First-principles data

| Crystal | Symmetry | Case | Method | Remark | Result |
|---|---|---|---|---|---|
| SrPtAl | P6̄2m | - | HSE12s | without LO-TO splitting | highest Γ-point phonon frequency 312 cm^-1 |
| Ta₃CuAl₂ | Pm | - | DFT (LDA) | - | calculated bandgap 0.00 eV |
| W₃VSi₂C₆ | P3m1 | at 2.5 GPa | PET-MAD-S 1.6 (machine-learned potential) | - | minimum optical phonon frequency ω_min at the Γ point (imaginary modes negative) 38.04 cm^-1 |
| As₃PS₆ | Pm | - | vdW-DF3-opt2 | - | calculated bandgap 0.59 eV |
| MgNi₃B | Pm3̄m | - | LAK | - | cell volume per atom 11.6 A^3/atom |
| WSO₂ | Cmmm | - | PET-MAD-S 1.6 (machine-learned potential) | doubtful: the cell and its end members may not have kept one structure | ΔE_mix vs. P6/mmm WO₃ and P6/mmm WS₃ 256.3 meV atom⁻¹ |
| Ti₂TaW₅ | C2/m | +3% biaxial strain in the (001) plane | DFT-PBEsol | - | density of states N(E) averaged over approximately EF ± 0.2 eV 0.845 states/eV per atom; E_strain 25.51 meV atom⁻¹; half-trace of the in-plane stress tensor (compression negative) 9.098 GPa |
| ZrSiC₂ | R3m | - | DFT (LDA) | - | E_form 0.03 eV/atom |